Computed values

bare AlN(10-10) surface, ordered monolayer of C6H6O (R-OH → RO* + H*, R = phenyl, H* on a surface anion), molecules packed at 2.59 per nm², 2 to a cell
functional: rev-vdW-DF2
average number of bonds between adsorbate and surface, Nb: 1.5 per molecule
average O–Al bond length (molecule–surface): 1.82 Å
distance from the adsorbed molecule's C to the surface Al it is bonded to: 2.25 Å

bare Al(111), ordered monolayer of the carboxylic acid C7H6O2 (R-COOH → RCOO* + ½ H2, R = phenyl), 4.15 molecules per nm², 2 per cell
functional: rev-vdW-DF2
average number of bonds between adsorbate and surface, Nb: 2 per molecule
average O–Al bond length (molecule–surface): 1.90 Å

bare Ni(111), ordered monolayer of the phosphonic acid C2H7O3P (R-PO(OH)2 → RPO3H* + ½ H2, R = ethyl), 3.21 molecules per nm², 1 per cell
functional: rev-vdW-DF2
average number of bonds between adsorbate and surface, Nb: 2 per molecule
average O–Ni bond length (molecule–surface): 1.98 Å